Simulation summary

zinc-blende GaAs, Si–vacancy complex (Si_Ga–V_Ga), charge -1, spin 1/2, about C1 symmetry, nucleus: As with 4 Ga at 2.45 to 2.47 Å, 4.09 Å from the atom with the most spin
functional: HSE06
remark: the isotropic part lacks core polarization; in a test radical the isotropic part was over 25% off the all-electron value
isotropic hyperfine coupling to arsenic-75: 18.9 MHz
⁷⁵As anisotropic hyperfine constant b (A∥ = a + 2b): 14.4 MHz